Simulation summary

Crystal & Space group & Theory & Bulk modulus B [GPa] \\
\hline
CaNi$_{5}$B$_{2}$ & Immm & r2SCAN & 164 \\
Sr$_{2}$Ga$_{3}$Si & Fmmm & r2SCAN & 54 \\
Sr$_{2}$AgIn$_{3}$ & Cm & r2SCAN & 42 \\
Au4InP10 & R3m & r2SCAN & 92 \\
BiAlPt2Hf2 & I-42d & r2SCAN & 141 \\
La$_{2}$Rh$_{2}$Ga & Immm & r2SCAN & 93 \\
Ru$_{2}$HfGa & P4/mmm & r2SCAN & 216 \\
NiSnTeO6 & P-31c & r2SCAN+U & 145 \\
MgIrBi & F-43m & r2SCAN & 94 \\
Zr$_{3}$Ni$_{2}$In$_{3}$ & P-62m & r2SCAN & 120 \\
Mg$_{4}$IrSn & P-1 & r2SCAN & 41 \\
AuGe$_{2}$Te$_{2}$ & C2/c & r2SCAN+rVV10 & 51 \\